compound	symmetry	system	theory	remark	result
SrBO<sub>3</sub>	P1	-	PBEsol	-	heat of formation -2.47 eV/atom
TiMo<sub>2</sub>TaSi<sub>4</sub>	Pmm2	uniaxial strain ∥ [010]: -1.5%	LDA	-	mean density of states in a window of roughly ±0.2 eV centred on E<sub>F</sub> 0.502 states/eV per atom
CaHfZrIr2	I-4m2	-	HSE06	-	calculated E<sub>gap</sub> 0.00 eV
Cd<sub>2</sub>BN<sub>2</sub>Cl	C2/c	-	LDA	doubtful: it includes the strain energy of another functional's geometry	heat of formation -0.53 eV/atom
Ga5PAsSb3	R3m	+1.6% biaxial strain in the (10-10) plane	PBEsol	-	volume per atom 26.2 Å^3/atom
NaRhTe<sub>2</sub>	R-3m	-	PBEsol	doubtful: the gap is so narrow that the bands may be inverted	hole effective mass m<sub>h</sub>* harmonically averaged over directions 0.560 m0
Y<sub>2</sub>Ni<sub>2</sub>Te	P-6m2	+1% (0001) biaxial strain	v2-sregTM	-	mean density of states in a window of roughly ±0.2 eV centred on E<sub>F</sub> 1.179 states/eV per atom
AcScTeO<sub>6</sub>	P312	uniaxial strain ∥ [0001]: +2%	revTPSS	-	energy difference ΔE with respect to the unstrained lattice 1.722 meV atom⁻¹; uniaxial normal stress (compression negative) 2.132 GPa